Calculated properties

We ran LAK with a full core hole on r²SCAN geometries on an O atom (neighbours In at 2.07 Å (which has 5 O), In at 2.10 Å (5 O), In at 2.24 Å (6 O), In at 2.33 Å (6 O)) in amorphous multicomponent oxide with In, Ga and Zn cations in a mole ratio of 3:1:1 (pristine, quenched model 1, 1 eV broadening, energies calibrated against the measured ZnO peak) (remark: such values missed their lab check; a learned potential made the glass) and found that its O K-edge absorption threshold (taken at a cross-section of 0.25 Mb) is 531.57 eV, its normalized first moment of the O K-edge XAS spectrum over 528–548 eV is 538.41 eV, its 1st peak energy in O K-XANES (of 2 peaks) is 533.4 eV and its hν at the 2nd of 2 O K-edge absorption maxima is 537.9 eV. When a random O atom in amorphous In-Ga-Zn oxide (In:Ga:Zn = 10:1:1) (defect-free) is calculated with r²SCAN with a full core hole (remark: such values missed their lab check; a learned potential made the glass), the mean E_onset at the O K edge (5 sites bonded to 3 In + 1 Ga, threshold 0.25 Mb, broadening 1 eV, calibrated to expt. ZnO peak) is 531.97 eV, the mean E_onset at the O K edge (4 sites bonded to 3 In + 1 Zn, threshold 0.25 Mb, broadening 1 eV, calibrated to expt. ZnO peak) is 531.61 eV, the average K-edge X-ray absorption threshold of the 8 oxygen sites bound to 4 In, taken where the cross section reaches 0.25 Mb with 1 eV broadening and calibration against the measured peak of ZnO is 531.45 eV, the O K-edge XAS centroid (528–548 eV, 1 eV broadening, calibrated to the measured ZnO peak, averaged over 32 sites) is 538.31 eV, the minimum over 32 sites of the intensity-weighted mean energy of the O K-edge absorption in the 528–548 eV range, with 1 eV broadening and calibration to the measured ZnO peak is 537.80 eV and the center of gravity of the O K-edge absorption spectrum between 528 and 548 eV (broadened by 1 eV, calibrated against the measured peak of ZnO, highest of 32 sites) is 538.85 eV. When an O atom (neighbours Ga at 1.93 Å (which has 6 O), Ga at 1.95 Å (5 O), In at 2.18 Å (5 O)) in a-InGaZnO4 (cooling rate 270 K/ps) (pristine, quenched model 1, 1 eV broadening, energies calibrated against the measured ZnO peak) is calculated with r²SCAN with half a core hole (remark: such values missed their lab check; a learned potential made the glass), the O K-edge absorption threshold (taken at a cross-section of 0.25 Mb) is 531.50 eV, the normalized first moment of the O K-edge XAS spectrum over 528–548 eV is 539.27 eV, the 1st peak energy in O K-XANES (of 4 peaks) is 533.5 eV, the hν at the 2nd of 4 O K-edge absorption maxima is 536.7 eV, the energy of the 3rd of 4 peaks in the O K-edge XAS spectrum is 540.0 eV and the 4th peak energy in O K-XANES (of 4 peaks) is 547.1 eV. We ran r²SCAN with a full core hole on the mean spectrum of 8 random O atoms in amorphous multicomponent oxide with In, Ga and Zn cations in a mole ratio of 4:1:1 (pristine, quenched model 1, 1 eV broadening, energies calibrated against the measured ZnO peak) (remark: such values missed their lab check; a learned potential made the glass) and found that its O K-edge absorption threshold (taken at a cross-section of 0.25 Mb) is 531.54 eV, its normalized first moment of the O K-edge XAS spectrum over 528–548 eV is 538.44 eV, its 1st peak energy in O K-XANES (of 2 peaks) is 533.7 eV and its hν at the 2nd of 2 O K-edge absorption maxima is 537.7 eV. When an O atom (neighbours Ga at 1.86 Å (which has 4 O), Ga at 1.90 Å (4 O), In at 2.18 Å (5 O); 2.46 Å from the defect) at an O vacancy (charge 0; the missing O was bonded to 3 In; nearest metals In at 1.6 Å, In at 2.0 Å, In at 2.2 Å, Ga at 3.0 Å and Zn at 3.2 Å) in amorphous In-Ga-Zn oxide (In:Ga:Zn = 4:2:3) (1 eV broadening, energy scale calibrated to ZnO's measured peak) is calculated with LAK with a full core hole on r²SCAN geometries (remark: such values missed their lab check; a learned potential made the glass), the O K-edge absorption threshold (taken at a cross-section of 0.25 Mb) is 532.40 eV, the normalized first moment of the O K-edge XAS spectrum over 528–548 eV is 538.67 eV, the 1st peak energy in O K-XANES (of 3 peaks) is 536.2 eV, the hν at the 2nd of 3 O K-edge absorption maxima is 537.9 eV and the energy of the 3rd of 3 peaks in the O K-edge XAS spectrum is 547.0 eV. We ran LAK with a full core hole on r²SCAN geometries on an O atom (neighbours Ga at 1.88 Å (which has 4 O), Zn at 1.94 Å (4 O), Zn at 2.14 Å (4 O), Zn at 2.20 Å (4 O)) in amorphous multicomponent oxide with In, Ga and Zn cations in a mole ratio of 2:1:1 (pristine, quenched model 4, 1 eV broadening, energies calibrated against the measured ZnO peak) (remark: such values missed their lab check; a learned potential made the glass) and found that its O K-edge absorption threshold (taken at a cross-section of 0.25 Mb) is 531.95 eV, its normalized first moment of the O K-edge XAS spectrum over 528–548 eV is 538.48 eV, its 1st peak energy in O K-XANES (of 2 peaks) is 534.1 eV and its hν at the 2nd of 2 O K-edge absorption maxima is 543.2 eV. When an O atom (neighbours Zn at 1.89 Å (which has 4 O), In at 2.06 Å (5 O), In at 2.14 Å (5 O), In at 2.52 Å (6 O); 3.4 Å from the defect) at an O vacancy (charge 0; the missing O was bonded to 2 In, 1 Ga and 1 Zn; nearest metals In at 1.5 Å, In at 1.7 Å, Ga at 2.3 Å, Zn at 2.9 Å and Ga at 3.4 Å) in amorphous In-Ga-Zn oxide (In:Ga:Zn = 3:1:2) (1 eV broadening, energy scale calibrated to ZnO's measured peak) is calculated with r²SCAN with a full core hole (remark: such values missed their lab check; a learned potential made the glass; includes a lasting rearrangement of the glass), the O K-edge absorption threshold (taken at a cross-section of 0.25 Mb) is 531.48 eV, the normalized first moment of the O K-edge XAS spectrum over 528–548 eV is 538.62 eV, the 1st peak energy in O K-XANES (of 4 peaks) is 533.8 eV, the hν at the 2nd of 4 O K-edge absorption maxima is 537.7 eV, the energy of the 3rd of 4 peaks in the O K-edge XAS spectrum is 540.6 eV and the 4th peak energy in O K-XANES (of 4 peaks) is 547.2 eV. We ran r²SCAN with half a core hole on an O atom (neighbours In at 1.99 Å (which has 5 O), In at 2.06 Å (5 O), In at 2.17 Å (6 O)) in non-crystalline In-Ga oxide of metal composition In:Ga = 3:1 (pristine, quenched model 4, 1 eV broadening, energies calibrated against the measured ZnO peak) (remark: such values missed their lab check; a learned potential made the glass) and found that its O K-edge absorption threshold (taken at a cross-section of 0.25 Mb) is 530.89 eV, its normalized first moment of the O K-edge XAS spectrum over 528–548 eV is 538.51 eV, its 1st peak energy in O K-XANES (of 2 peaks) is 533.2 eV and its hν at the 2nd of 2 O K-edge absorption maxima is 538.7 eV.